Calculated properties

Iron at the tin position in cassiterite (SnO2) (charge -1, spin 5/2, about D2h symmetry, nucleus: O with 2 Sn at 2.04 Å and 1 Fe at 2.05 Å, 2.05 Å from the atom with the most spin, mean of 2 alike) was studied in HSE06, where its isotropic hyperfine parameter a for ¹⁷O equals -13.9 MHz, its ¹⁷O dipolar hyperfine coupling T (A∥ = a_iso + 2T) equals -2.12 MHz, its ¹⁷O quadrupole coupling constant equals 6.12 MHz, its EFG asymmetry parameter η equals 0.29, its site spin magnetisation (Voronoi-cell integration) equals 0.084 electrons and its s contribution to the site's PAW-sphere spin magnetisation equals 0.008 electrons.
the gas-phase dissociative electron attachment e⁻ + NEt → H2CN⁻ + CH3 (parent molecule: ethylnitrene) was studied in r2SCAN-D4//ωB97X-D3(BJ) (remark: not checked against measurements), where its thermodynamic threshold energy at 0 K equals 0.49 eV.